Calculated properties

gas-phase silyl group transfer between MoOF₄ and Si₂Cl₆ producing MoO(SiCl₃)F₃ and SiCl₃F by ωB97X-D3(BJ) -> length of the newly formed Mo–Si bond in the first product 2.54 Å, Mayer bond index for the Mo-Si bond formed in the first product 0.88, Hirshfeld partial charge on the Mo atom of the first product 0.92 e, Si-F distance (new bond, second product) 1.58 Å, Mayer bond index for the Si-F bond formed in the second product 1.18, q_Hirshfeld(Si) in product 2 0.42 e